Calculated properties

monoclinic MoTaW4 (space group P21/m), Ti atom occupying a Ta lattice site (TiTa), site fraction 1/4; r²SCAN; energy of substitution -0.04 eV
trigonal Al6CoCu2Rh (space group P3m1), Hg atom occupying an Al lattice site (HgAl) (next to 6 Al, 1 Co, 1 Cu and 3 Rh), site fraction 1/18; GGA-PBEsol; energy of substitution 1.61 eV
orthorhombic LaO3Ti (space group Pnma), Sc atom occupying a La lattice site (ScLa), site fraction 1/8; GGA-PBEsol; energy of substitution 1.36 eV
ScHf2Zr4Ti (space group P4/mmm), V substituting for Ti, 1 in 4; MACE-MPA-0 (machine-learned potential); energy of substitution 0.56 eV
rock-salt PbSe, Na atom occupying a Pb lattice site (NaPb), site fraction 1/16; WC (remark: doubtful: it includes the strain energy of another functional's geometry); energy of substitution -0.47 eV
trigonal BNi2Sc (space group P3212), Fe atom occupying a Ni lattice site (FeNi), site fraction 1/18; MACE-MPA-0+D3(BJ) (machine-learned potential); energy of substitution 0.45 eV
monoclinic MgPb4S2Se3 (space group Cm), Sb atom occupying a Pb lattice site (SbPb) (site 4 of 4), site fraction 1/12; mBEEF (remark: doubtful: it includes the strain energy of another functional's geometry); energy of substitution 1.72 eV
trigonal Pt3Se8Ta (space group P-3m1), P atom occupying a Se lattice site (PSe) (site 2 of 4), site fraction 1/24; HSE06+D3(BJ) (remark: doubtful: it includes the strain energy of another functional's geometry); energy of substitution 0.58 eV
tetragonal Al2Ru (space group I4/mmm), Ta atom occupying a Ru lattice site (TaRu), site fraction 1/9; r2SCAN+rVV10; energy of substitution 3.16 eV
rhombohedral Al4PtRu (space group R-3m), Si atom occupying an Al lattice site (SiAl) (4-fold site), site fraction 1/16; PET-OMat-S (machine-learned potential); energy of substitution 0.27 eV
tetragonal CoMoRuTi3 (space group P4mm), Nb atom occupying a Mo lattice site (NbMo), site fraction 1/4; optB86b-vdW (remark: doubtful: it includes the strain energy of another functional's geometry); energy of substitution 0.41 eV
tetragonal BaNPd (space group P42/mmc), Cl atom occupying a N lattice site (ClN), site fraction 1/8; r²SCAN (remark: doubtful); energy of substitution -1.20 eV
orthorhombic CaTiO3 (space group Pnma), V substituting for Ti, 1 in 8; r²SCAN; energy of substitution 2.25 eV
Y3Sc2Al2N7 (space group C2/m), As substituting for N (next to 3 Al and 3 Y), 1 in 21; MACE-MPA-0 (machine-learned potential); energy of substitution 2.23 eV
Li3TaO4 (space group P2/c), Pt substituting for Li (site 3 of 3), 1 in 12; GGA-PBEsol; energy of substitution 6.39 eV
orthorhombic Au4Ca2Ga3Sn (space group C222), Zn atom occupying an Au lattice site (ZnAu) (site 3 of 3), site fraction 1/12; r2SCAN+SOC (remark: doubtful: it includes the strain energy of another functional's geometry); energy of substitution 0.72 eV